Simulation summary

a-InGaZnO4 at a low density of 5.24 g/cm³, O atom (bonded to 1 In, 1 Ga and 2 Zn; 2.50 Å from the defect) at an O vacancy (charge +2; the missing O was bonded to 2 Ga and 1 Zn; nearest metals Ga at 1.8 Å, Ga at 2.0 Å, Zn at 2.3 Å, Zn at 3.0 Å and Zn at 3.7 Å) / HSE06 on r2SCAN geometries (remark: such values missed their lab check; a learned potential made the glass; includes a lasting rearrangement of the glass) / C_Q (e²qQ/h) of ¹⁷O: 2.72 MHz